[r2SCAN] hexagonal TaN (tantalum nitride) (No. 189), C_i, ground-state site, C displaces host N from its site, 5-fold Ta coordination, ejected N off the lattice: shortest C-Ta interatomic distance = 2.07 Å, off-centre distance of carbon from the closest ideal nitrogen site (vacated) = 0.01 Å